DFT results

Within collision-limit rate theory on r2SCAN-D4//ωB97X-D3(BJ), the metathesis reaction Hf(CH3O)(CH3)3 + Al(CH3)3 → Hf(CH3)4 + Al(CH3O)(CH3)2 in the gas phase (remark: not checked against measurements; no saddle was found, and the real rate may be far lower) is found to have an upper bound on log10(k∞/cm³ molecule⁻¹ s⁻¹) at 100 °C of -16.9, an upper bound on log10(k∞/cm³ molecule⁻¹ s⁻¹) at 200 °C of -15.3, an upper bound on log10(k∞/cm³ molecule⁻¹ s⁻¹) at 300 °C of -14.2 and an upper bound on log10(k∞/cm³ molecule⁻¹ s⁻¹) at 400 °C of -13.4.
CH4 adsorbed on fluorinated anatase TiO2(001), with 4.7 terminal F per nm² (coverage 0.78 per nm², intact) was studied in rev-vdW-DF2//r2SCAN+rVV10 (remark: not checked against measurements; the real surface's reconstruction is left out), where its ΔE_ads (negative means binding) equals -0.13 eV.
Within r²SCAN, MgZnO2 (Pmc21) with Sn on 3.12% of the Zn sites (6.6×10²⁰ cm⁻³) (ordered alloy, periodic array of neutral dopants, at the undoped r2SCAN lattice, no spin-orbit coupling) (remark: not checked against measurements) is found to have a change in VBM energy due to doping, with the host atom cores as reference of -0.013 eV, a spectral weight retained by the valence band edge of 95 % and a Sn character at the top of the valence band of 0.0 %.
N2 adsorbed on bare Ta(110) (coverage 0.81 per nm², intact) was studied in vdW-DF2, where its minimum N-Ta distance between adsorbate N and surface Ta equals 2.11 Å.